Simulation summary

Rh (Fm-3m), substitutional Os
functional: PBEsol + defect scattering theory
residual resistivity per atomic percent in the dilute limit: 0.886 μΩ cm per at.%

WSi2 (I4/mmm), W interstitial
functional: LAK + defect scattering theory
remark: not checked against measurements; only the initial slope, as a whole at.% may add far less; a host atom left its site as it relaxed
direction-averaged residual resistivity per atomic percent in the dilute limit: 157 μΩ cm per at.%